Calculated properties

niobium aluminum carbide Nb4Al3C6 (space group P63/mmc, #194) | DFT-r2SCAN | energy of formation: -0.49 eV/atom
palladium platinum silicide PdPt3Si4 (space group Amm2, #38) | DFT-PBE (remark: doubtful: it includes the strain energy of another functional's geometry) | energy of formation: -0.55 eV/atom
ThP2C (space group R-3m, #166) | vdW-DF-cx (remark: doubtful: it includes the strain energy of another functional's geometry) | energy of formation: -0.05 eV/atom
Nb-Pt-Pd compound Nb6PtPd (space group P4/mmm, #123) | PET-OMat-S (machine-learned potential) | energy of formation: -0.20 eV/atom
Tm-Zn compound TmZn (space group Pm-3m, #221) | PET-OMat-S (machine-learned potential) | energy of formation: -0.36 eV/atom
Be2AsI (space group P3m1, #156) | PET-OMat-S+D3(BJ) (machine-learned potential) | energy of formation: -0.15 eV/atom
titanium molybdenum silicide Ti3MoSi4 (space group Pmmm, #47) | DFT (LDA) | energy of formation: -0.48 eV/atom
samarium ruthenium silicide SmRuSi (space group P4/nmm, #129) | MACE-MPA-0 (machine-learned potential) | energy of formation: -0.80 eV/atom
AlBNAs (space group R3m) | PET-OMAD-S (machine-learned potential) | energy of formation: -0.61 eV/atom
Hg2Ga2SSe3, sheet | DFT-PBE | energy of formation: -0.16 eV/atom
AlB5N4P2 (space group Amm2, #38) | MACE-MPA-0+D3(BJ) (machine-learned potential) | energy of formation: -0.42 eV/atom
Ca3Mn2Zn2As4 (space group C2/m) | DFT-PBE | energy of formation: -0.54 eV/atom
Ge4TiSnO8 (space group P2/m, #10) | DFT-PBE | energy of formation: -1.55 eV/atom
Mn2NiAu (space group P4/mmm) | vdW-DF2 (remark: doubtful: it includes the strain energy of another functional's geometry) | energy of formation: -0.06 eV/atom
calcium scandium germanide CaSc2Ge2 (space group P4mm, #99) | DFT-PBE | energy of formation: -0.42 eV/atom
ordered SrZr0.5Ti0.5O3 (space group Fm-3m, #225) | DFT-PBE | energy of formation: -3.19 eV/atom